Calculated properties

We ran HSE12s on a two-dimensional crystal of Sn₃Se₄ (R-3m, #166) (1L) (remark: doubtful) and found that its N(E) within ~0.2 eV of EF is 0.366 states/eV per atom.

When a neutral vacant N site in Zr₈N₂O (C2/m, #12) (calculated in a cell of 33 atoms) is calculated with BEEF-vdW, the N(E) within ~0.4 eV of EF is 0.726 states/eV per atom.

When the (11-20) face of Cu₆Ag (R-3, #148) (6.8 Å thin film) is calculated with r²SCAN, the surface energy per unit area is 1.62 J/m^2.

We ran HSE06 on Zn₂IrSr (P6₃/mmc, #194) (remark: doubtful: it includes the strain energy of another functional's geometry) and found that its formation energy is -0.28 eV atom⁻¹.

We ran r²SCAN on the (010) face of ZnCdSSe (Pm, #6) (6.0 Å thin film) and found that its average nearest-neighbour interatomic distance is 2.373 Å, its vertical distance between the film's topmost and bottommost nuclei is 4.317 Å and its shortest interatomic distance is 2.246 Å.

When the (110) surface of La3Cu (P4/mmm) (7.7 Å film) is calculated with r²SCAN, the vacuum work function is 2.76 eV.

When Ge replacing Al (7-fold site) in Al₃Pd₄Y (R-3m, #166) (1 of 12 replaced) is calculated with PET-MAD-S 1.6 (machine-learned potential), the energy of substitution is 0.61 eV.

When Pb replacing Sb in CaCsSbCl₆ (P312, #149) (25% Pb doping) is calculated with PBEsol+D3(BJ), the total spin magnetic moment of the cell is 0.999 μB and the highest spin moment of any atom is 0.192 μB.